First-principles data

[HSE] NaAlS2 (I-42d), with the lattice vectors of AgAlS2: mean nearest-neighbor separation = 2.324 Å, average nearest-neighbor distance at the 4-coordinate Na site = 2.621 Å
[r²SCAN] SnMoS4, atomically thin sheet: mean nearest-neighbor separation = 2.447 Å, distance between the outermost atomic planes = 3.158 Å, cell parameter a = 5.756 Å, unit-cell parameter b = 7.141 Å, average nearest-neighbor distance at the 6-coordinate Sn site = 2.645 Å
[GGA-PBEsol] Mg3ZnPb2S4Se2 (P1), on the lattice of Mg3ZnCd2S4Se2: mean nearest-neighbor separation = 2.437 Å, average nearest-neighbor distance at the 4-coordinate Pb site = 2.872 Å
[HSE] Cs2PbTe2 (Ibam), +2.4% biaxial strain in the (001) plane, other dimensions held: mean nearest-neighbor separation = 3.498 Å, smallest first-neighbour distance of tellurium = 3.171 Å, longest Te bond length in the first coordination shell = 3.171 Å
[r²SCAN] FeB-type titanium monosilicide (Pnma), applied [001]–[100] shear of +3.6%: mean nearest-neighbor separation = 2.471 Å, smallest first-neighbour distance of titanium = 2.544 Å, longest Ti bond length in the first coordination shell = 2.799 Å
[HSE] CaNiF6 (R-3), +3.6% (11-20) biaxial strain, out-of-plane dimension fixed: mean nearest-neighbor separation = 1.836 Å, smallest first-neighbour distance of calcium = 2.285 Å, longest Ca bond length in the first coordination shell = 2.323 Å
[r²SCAN] Pb3CdSnTe5 (R3m), +1.6% (0001) biaxial strain, out-of-plane dimension fixed: mean nearest-neighbor separation = 3.215 Å, smallest first-neighbour distance of cadmium = 3.123 Å, longest Cd bond length in the first coordination shell = 3.129 Å
[r²SCAN] ordered Mg0.5Zn0.5S0.25Se0.75 (R3m), with the lattice vectors of Cd2Zn2SSe3: mean nearest-neighbor separation = 2.510 Å, average nearest-neighbor distance at the 4-coordinate Mg site = 2.565 Å
[GGA-PBEsol] VAu4 (I4/m), spiral magnetic structure, 120° turn angle: mean nearest-neighbor separation = 2.795 Å
[r²SCAN] Pd7Sn3 (C2/m), +3% (001) biaxial strain, out-of-plane dimension fixed: mean nearest-neighbor separation = 2.717 Å, smallest first-neighbour distance of tin = 2.693 Å, longest Sn bond length in the first coordination shell = 3.550 Å
[r²SCAN] GeSi8C (R3m), with the lattice vectors of SnSi8C: mean nearest-neighbor separation = 2.259 Å, average nearest-neighbor distance at the 4-coordinate Ge site = 2.386 Å
[HSE] Ti2SiGeO8 (I-4m2), on the lattice of Zr2SiGeO8: mean nearest-neighbor separation = 1.783 Å, average nearest-neighbor distance at the 8-coordinate Ti site = 2.181 Å
[r²SCAN] MgMn2O4 (magnesium manganite) (Fd-3m), with the lattice vectors of MgNi2O4: mean nearest-neighbor separation = 1.930 Å, average nearest-neighbor distance at the 6-coordinate Mn site = 1.976 Å
[r²SCAN] CaAuBi (P63/mmc), with the lattice vectors of CaAgBi: mean nearest-neighbor separation = 3.012 Å, average nearest-neighbor distance at the 3-coordinate Au site = 2.794 Å
[HSE] BaBi2HfO6 (R3), applied [0001]–[1-100] shear of +0.75%: mean nearest-neighbor separation = 2.178 Å, smallest first-neighbour distance of bismuth = 2.192 Å, longest Bi bond length in the first coordination shell = 2.670 Å
[r²SCAN] Mo2Cu3Ni3 (P-6m2), applied [0001]–[11-20] shear of +2.4%: mean nearest-neighbor separation = 2.534 Å, smallest first-neighbour distance of copper = 2.514 Å, longest Cu bond length in the first coordination shell = 2.663 Å
[r²SCAN] Ag7Pd2 (I4/mmm), on the lattice of Ag7Cu2: mean nearest-neighbor separation = 2.803 Å, average nearest-neighbor distance at the 12-coordinate Pd site = 2.805 Å
[GGA-PBEsol] MgCdMn4S2Se4 (P1), on the lattice of MgCdZn4S2Se4: mean nearest-neighbor separation = 2.401 Å, average nearest-neighbor distance at the 4-coordinate Mn site = 2.421 Å
[r²SCAN] BaPd2Ga (R-3m), -1.5% biaxial strain in the (0001) plane, other dimensions held: mean nearest-neighbor separation = 2.761 Å, longest Ba bond length in the first coordination shell = 3.760 Å
[HSE] Ni3ZnO7 (R-3), +2% (0001) biaxial strain, out-of-plane dimension fixed: mean nearest-neighbor separation = 1.860 Å, smallest first-neighbour distance of zinc = 1.971 Å, longest Zn bond length in the first coordination shell = 2.027 Å
[r²SCAN] ScAgHfS4 (Imma), with the lattice vectors of ScAgHfSe4: mean nearest-neighbor separation = 2.619 Å, average nearest-neighbor distance at the 4-coordinate S site = 2.663 Å
[GGA-PBEsol] MnCoBi3 (Cmmm), +5.4% shear strain between [001] and [010]: mean nearest-neighbor separation = 2.658 Å, smallest first-neighbour distance of cobalt = 2.573 Å, longest Co bond length in the first coordination shell = 2.718 Å
[HSE] AlAsSSe3 (P1), uniaxial [010] strain of +1.6%, laterally clamped: mean nearest-neighbor separation = 2.274 Å, smallest first-neighbour distance of arsenic = 2.190 Å, longest As bond length in the first coordination shell = 2.333 Å
[HSE] InCoGaF6 (C2) (remark: doubtful: two programs disagree under PBEsol): mean nearest-neighbor separation = 2.021 Å, c lattice constant = 6.064 Å